DFT results

1. Hf<sub>4</sub>IrRu<sub>3</sub>, thin film exposing the (100) face, ~11 Å slab cut parallel to the {110} planes of the cubic parent structure: DFT (r2SCAN) calculated VBM–CBM gap 0.0 eV
2. barium hafnium sulfide in R-3c, (10-10) facet, 4.1 Å slab: DFT (PBEsol) surface energy per unit area 0.5 J/m^2